DFT results

At the r2SCAN level, a Bi-for-Cu substitution (BiCu) in cuprite Cu$_{2}$O (remark: the spin is unsure) shows a local moment on the Bi atom (charge -1, in its PAW sphere) of 0.26 μB.